the aqueous cleavage of the Si-N bond of Si(NHSiH3)2(NH2)-NH2 (a cluster model of silicon nitride) by H2PO4⁻, 3 further explicit waters, etchant at 1 mol/L, associative path by ωB97M-V/C-PCM//B3LYP-D4 (remark: this method missed its lab check) → relative Gibbs energy of TS3 (Si-N scission, 25 °C, separated reactants = 0) 11.3 kJ/mol, Gibbs free energy of the product complex relative to the separated reactants at 25 °C -34.1 kJ/mol